First-principles data

Within harmonic transition-state theory on r2SCAN+rVV10//rev-vdW-DF2, H2 dissociation (H2* → 2 H*) on Ir(111) with 7.8 preadsorbed NH per nm² (1.03 nm² surface supercell) (remark: the same calculation in rev-vdW-DF2 missed its lab check on clean surfaces' barriers; the layer rearranges into a lower form than its reference; the layer has a lower arrangement that the search missed; the barrier may be too high, as the path starts above the reactants' lowest state; counts from the reactant's rearranged layer; the top may be too high, as its layer is in a higher form than the reactant's; the saddle is mainly another motion than the bond's breaking) is found to have a log10 of the forward rate constant in s⁻¹ at 200 °C of 6.1, a log10 of the forward rate constant in s⁻¹ at 300 °C of 7.2 and a log10 of the forward rate constant in s⁻¹ at 400 °C of 8.0. the reaction Al(CH3)2Cl* → Al(CH3)Cl* + CH3* on Al/Ni-terminated NiAl(110) precovered with 3.0 Me-amd per nm² (1.64 nm² cell, Me-amd: N,N'-dimethylacetamidinate) was studied in harmonic transition-state theory on RPBE//rev-vdW-DF2 (remark: may be too fast, as any rise to the separated fragments isn't counted; the reactant is unbound in this method, so this means little), where its log10 of the forward rate constant in s⁻¹ at 200 °C equals -19.4, its log10 of the forward rate constant in s⁻¹ at 300 °C equals -14.2 and its log10 of the forward rate constant in s⁻¹ at 400 °C equals -10.6. Within harmonic transition-state theory on optB88-vdW//rev-vdW-DF2, the reaction Ni(PF3)* → Ni* + PF3* on Ni/Si-terminated NiSi(010) (axes b < a < c) (remark: the same calculation in rev-vdW-DF2 missed its lab check on barriers; the surface itself rearranges; no saddle, as the path falls straight to the products) is found to have a log10 of the forward rate constant in s⁻¹ at 200 °C of 7.4, a log10 of the forward rate constant in s⁻¹ at 300 °C of 8.2, a log10 of the forward rate constant in s⁻¹ at 400 °C of 8.8 and a log10 kb (s⁻¹ per site, unit coverages) at 300 °C of 12.1. the decomposition of surface-bound HCHO to surface-bound CH2 and O on Ru(0001) with 9.8 coadsorbed CO per nm² (1.02 nm² surface supercell) was studied in harmonic transition-state theory on RPBE//rev-vdW-DF2, where its log10 of the forward rate constant in s⁻¹ at 200 °C equals -1.3, its log10 of the forward rate constant in s⁻¹ at 300 °C equals 1.0, its log10 of the forward rate constant in s⁻¹ at 400 °C equals 2.7 and its log10 kb (s⁻¹ per site, unit coverages) at 300 °C equals -3.0. the bond-breaking step that turns adsorbed CH3NH into adsorbed CH2NH plus hydrogen adatom on Al/Ru-terminated RuAl(110) was studied in harmonic transition-state theory on rev-vdW-DF2 (remark: this method missed its lab check on barriers), where its log10 of the forward rate constant in s⁻¹ at 200 °C equals 9.0, its log10 of the forward rate constant in s⁻¹ at 300 °C equals 9.6, its log10 of the forward rate constant in s⁻¹ at 400 °C equals 10.1 and its log10 kb (s⁻¹ per site, unit coverages) at 300 °C equals 4.7. CHCHCCHCCH* dissociation to CHCCHCCHC* + H* at the (100) surface of rhodium was studied in harmonic transition-state theory on RPBE//rev-vdW-DF2, where its log10 of the forward rate constant in s⁻¹ at 200 °C equals 6.6, its log10 of the forward rate constant in s⁻¹ at 300 °C equals 7.8, its log10 of the forward rate constant in s⁻¹ at 400 °C equals 8.6 and its log10 kb (s⁻¹ per site, unit coverages) at 300 °C equals 7.1. Within harmonic transition-state theory on optB88-vdW//rev-vdW-DF2, Mo(N(CH3)2)4(a) → Mo(N(CH3)2)3(a) + N(CH3)2(a) on Mo(110) at an Si precoverage of 11.4 nm⁻² (1.75 nm² surface supercell) (remark: the same calculation in rev-vdW-DF2 missed its lab check on clean surfaces' barriers; includes a transfer of charge that depends on the cell, and is probably overstated; the surface itself rearranges; DFT didn't follow the whole path; may be too fast, as any rise to the separated fragments isn't counted) is found to have a log10 of the forward rate constant in s⁻¹ at 200 °C of 7.3, a log10 of the forward rate constant in s⁻¹ at 300 °C of 7.9 and a log10 of the forward rate constant in s⁻¹ at 400 °C of 8.4. Within harmonic transition-state theory on r2SCAN+rVV10//rev-vdW-DF2, the reaction TiCpCl3* → Ti(cyclo[CCHCHCHCH])Cl3* + H* on Si-terminated C54-TiSi2(111) precovered with 3.7 N(CH3)2 per nm² (1.36 nm² surface supercell) (remark: the same calculation in rev-vdW-DF2 missed its lab check on clean surfaces' barriers; the layer rearranges into a higher form than its reference, and a lower one may exist; may be too fast, as any rise to the separated fragments isn't counted) is found to have a log10 of the forward rate constant in s⁻¹ at 200 °C of -9.4, a log10 of the forward rate constant in s⁻¹ at 300 °C of -5.7, a log10 of the forward rate constant in s⁻¹ at 400 °C of -3.1 and a base-10 logarithm of the reaction probability per incident gas molecule at 300 °C, if not blocked by the layer of -16.6. Within harmonic transition-state theory on optB88-vdW//rev-vdW-DF2, the reaction (EtCp)* → CH3CH2CCHCHCHCH* on Co/Si-terminated CoSi2(110) (remark: the same calculation in rev-vdW-DF2 missed its lab check on barriers) is found to have a log10 of the forward rate constant in s⁻¹ at 200 °C of 3.1, a log10 of the forward rate constant in s⁻¹ at 300 °C of 4.7, a log10 of the forward rate constant in s⁻¹ at 400 °C of 5.9 and a log₁₀ of the backward rate constant kb (s⁻¹) at 300 °C of 6.4. the reaction Al(CH3CH(CH2)CH3)2(dmap)* → Al(CH3CH(CH2)CH3)2* + dmap* on Al/Cu-terminated θ-CuAl2(101) (dmap: 1-dimethylamino-2-propoxide) was studied in harmonic transition-state theory on r2SCAN+rVV10//rev-vdW-DF2 (remark: the same calculation in rev-vdW-DF2 missed its lab check on barriers; the surface itself rearranges; DFT didn't follow the whole path), where its log10 of the forward rate constant in s⁻¹ at 200 °C equals -0.4, its log10 of the forward rate constant in s⁻¹ at 300 °C equals 2.0, its log10 of the forward rate constant in s⁻¹ at 400 °C equals 3.7, its log10 kb (s⁻¹ per site, unit coverages) at 300 °C equals 1.7 and its log10 γ at 300 °C, γ = reaction probability per gas-surface collision equals -1.1.